Calculated properties

[revTPSS] Si2GeP3, sheet: mixing energy relative to isostructural GeP and SiP sheets = 4.680 meV per atom
[GGA-PBEsol] Si5GeP6, two-dimensional crystal (remark: doubtful: it includes the strain energy of another functional's geometry): mixing energy relative to isostructural GeP and SiP sheets = 3.728 meV per atom